Calculated properties

When Hf₃Ni (P6₃/mmc) (at 5 GPa) is calculated with DFT-PBE, the density of states within about 0.2 eV of the Fermi level is 1.067 states/eV per atom.
We ran DFT-r2SCAN on C₂NbSi (P6₃mc) and found that its density of states within about 0.2 eV of the Fermi level is 0.384 states/eV per atom.
We ran PBE+U on FeNaO₃Pt (Fddd) and found that its energy of formation is -1.10 eV/atom.
We ran DFT-PBE on Ge₂NbSi₂Ti₃ (Pmmm) and found that its volume is 15.8 Å³/atom.
When AuSbTe₂ (R3m) (-1.5% biaxial strain in the (11-20) plane) is calculated with PBE+D3, the calculated band gap is 0.00 eV.
When C₃GeSi₄ (P3m1) is calculated with vdW-DF-cx, the volume is 13.5 Å³/atom.
We ran WC on Si₃SrZn (I4mm) and found that its density of states within about 0.2 eV of the Fermi level is 0.316 states/eV per atom.
When CoMnNi₅Pt (Pmmm) is calculated with DFT-PBEsol, the density of states within about 0.2 eV of the Fermi level is 1.336 states/eV per atom, the spin polarisation near the Fermi level is -31.66 % and the largest spin moment on one atom is 3.106 μB.